DFT results

With r²SCAN+U, we obtain for Ca5CoO6 (C2/m) (at a temperature of 300 K) a third- to second-order force ratio F_3/F_2 in percent at classical thermal displacements of 14 and a 100 × τ_4ph⁻¹/τ_total⁻¹ for heat-carrying modes of 22.

Calculations on Ca2TeF2 (I4/mmm) (at a temperature of 600 K) with r²SCAN yield a third- to second-order force ratio F_3/F_2 in percent at classical thermal displacements of 26, a 100 × τ_4ph⁻¹/τ_total⁻¹ for heat-carrying modes of 20 and a coherences' conductivity κ_C as a percentage of total lattice thermal conductivity of 12.